{"compound": "Ca2HfTiN4", "space_group": "P2/m", "method": "r2SCAN", "bulk modulus B [GPa]": 186}
{"compound": "RhAsS4", "space_group": "C2/m", "method": "r²SCAN+rVV10", "bulk modulus B [GPa]": 47}
{"compound": "AlO6Sr2V", "space_group": "Fm-3m, No. 225", "method": "r2SCAN", "bulk modulus B [GPa]": 191}
{"compound": "PKU-5 (Al4B6O15)", "method": "r2SCAN", "bulk modulus B [GPa]": 113}